tetragonal Hf4IrAu [P4/mmm, tetragonal], +3% strain applied along the [001] axis by PET-OMat-S (machine-learned potential) → ΔE vs. the undeformed cell 5.079 meV/atom, uniaxial normal stress (compression negative) 2.644 GPa